Calculated properties

ordered PdTeSe₀.₅S₀.₅ in P3m1, I_Se (site 2 of 2), 1 in 6; r2SCAN+rVV10; density of states within about 0.4 eV of the Fermi level 0.430 states/eV per atom
PdPt₃Si₄ in Pm, neutral V_Pd, 32-atom cell; WC; density of states within about 0.4 eV of the Fermi level 0.250 states/eV per atom
FeCoB in Ima2; r²SCAN; density of states within about 0.4 eV of the Fermi level 0.510 states/eV per atom; spin polarisation near the Fermi level -50.31 %; largest spin moment on one atom 2.419 μB
Pb₂Rh₃S₂ in R-3m, Cl_S, 1 in 8; r²SCAN; density of states within about 0.4 eV of the Fermi level 0.504 states/eV per atom
RuHf in Cmmm, Au_Ru, under -2% of biaxial strain in the (110) plane, 1 in 16; GGA-PBEsol; density of states within about 0.4 eV of the Fermi level 0.391 states/eV per atom
W₃Ta₂CN₄ in P-6m2; r²SCAN; density of states within about 0.4 eV of the Fermi level 0.364 states/eV per atom
ordered Ta₀.₅Nb₀.₅Co₃ in Amm2; GGA-PBE (remark: doubtful: the average over energy may be far from the value at the Fermi level itself, and can even change the other way); density of states within about 0.4 eV of the Fermi level 1.122 states/eV per atom
Li2CdSiGe2 in R3m, neutral Ge-on-Si antisite, 24-atom cell; RPBE; density of states within about 0.4 eV of the Fermi level 0.222 states/eV per atom
NbW₂S₄Se₂ in Cm, Cl_S (site 3 of 4), 8.33% Cl; GFN1-xTB (tight binding); density of states within about 0.4 eV of the Fermi level 0.332 states/eV per atom
ordered Ta₀.₅Nb₀.₅As₀.₂₅P₀.₇₅ in Pmm2, Si_P (next to 6 Nb), 16.7% Si; GGA-PBEsol (remark: doubtful); density of states within about 0.4 eV of the Fermi level 0.320 states/eV per atom
A15 OsNb₃ in Pm-3n, neutral Os_Nb, 32-atom cell; GGA-PBE; density of states within about 0.4 eV of the Fermi level 0.695 states/eV per atom
RuO2 in P42/mnm, P substituting for O, 1 in 16; LAK; density of states within about 0.4 eV of the Fermi level 0.581 states/eV per atom